Simulation summary

Formula  System  Functional  Remark  Result
low-density amorphous InGaZnO4 (5.24 g/cm³)  In atom (bonded to 5 O at 2.03 to 2.28 Å), defect-free, quenched sample 6  HSE06 on r²SCAN geometries  such values missed their lab check, which had only other elements; a learned potential made the glass  quadrupole coupling C_Q of ¹¹⁵In -409 MHz
surface-hydroxylated m-HfO2(-111) (2.3 OH_t and 2.3 OH_br per nm²)  F atom (bonded to C; F-C 1.36 Å; one of 4 alike) of intact adsorbed hexafluorobutadiene, coverage 0.76 per nm²  HSE06 ΔSCF on r²SCAN+rVV10 geometries  its lab check passed, but had no case like this; a bond of the surface opens  core-level F 1s binding energy (from the vacuum level of the adsorbate-free surface, calibrated to one measured line) 691.70 eV
Mo (110), bare  reaction MoOF4 → MoOF3* + F* at a full inhibitor layer of butanethiol (bound by BuSH → C4H9S* + ½ H2; 5.9 per nm²), less one molecule per cell,, 1.54 nm² cell, gas at 10 Pa  transition-state theory on rev-vdW-DF2//r²SCAN+rVV10  not checked against measurements; from a constrained structure, not a true saddle; the adsorbed precursor is ionized, so this holds only at about one per cell; the inhibitors move aside, over an unknown barrier; the top may be a constrained point on the way into the layer; with estimated vibrations  log10 of the net rate per site in s⁻¹, ignoring competing reactions (250 °C) 4.2; log10 of the net rate per site in s⁻¹, ignoring competing reactions (400 °C) 3.7; log10 of the net rate per site in s⁻¹, ignoring competing reactions (550 °C) 0.8
amorphous ZrO2 on amorphous Al2O3  O atom (bonded to 1 Al at 1.82 Å and 2 Zr at 2.05 to 2.18 Å; 1.7 Å from the defect's centre; 1.3 Å into the amorphous ZrO2 from the interface) at an O vacancy (charge +1; spin moment 1 μB; 1.7 Å into the amorphous ZrO2 from the interface) in a stack  HSE06 hybrid DFT  one small model of the interface; includes a wider rearrangement of the stack; the carrier is trapped on other atoms nearby  intrinsic-atomic-orbital (IAO) charge of O (ground state) -0.83 e
OH/H-terminated Si(100)-(2×1) (one of each per dimer, all OH on the same side of the dimer row)  surface Si atom (bonded to O and 2 Si, and to F of the adsorbate; 1.5 Å below the adsorbate-free surface's top heavy atom) beside reacted hexafluorobutadiene (split into C4F5 (on Si) and F (on Si)), coverage 0.85 per nm²  r²SCAN on r²SCAN+rVV10 geometries  other products may be lower  Bader charge of Si (ground state) 1.55 e; Bader charge of Si (with the core hole, counting its charge) 0.86 e
anatase TiO2 co-doped with 1 Ta on Ti and 1 N on O sites per 8 formula units  lowest arrangement found, stress-free, space group Cm  r²SCAN+rVV10  not checked against measurements  share of N in the valence band edge 0.45; share of O in the valence band edge 0.45; share of Ti in the valence band edge 0.08; share of Ti in the conduction band edge 0.95
monoclinic (P21/c) Hf0.5Zr0.5O2 with Al on 12.5% of the cation sites and Nb on 12.5% of the cation sites  stress-free, one quasi-random Hf12Zr12Al4Nb4O64 cell  r²SCAN+rVV10  -  monoclinic angle 98.3 degrees; volume per cation site 33.62 Å³
α-quartz SiO2  C(Si)-O(i) complex, charge -1, spin 1/2, about C1 symmetry  PBEsol on HSE06 geometries  this charge is never the stable one  net spin on all the C atoms 0.00 electrons; net spin on all the O atoms 1.01 electrons; net spin on all the Si atoms -0.01 electrons